DFT results

We ran HSE on MnPtF6 (manganese platinum fluoride) (R-3, No. 148) (remark: not the ground state) and found that its theoretical band gap is 2.7 eV.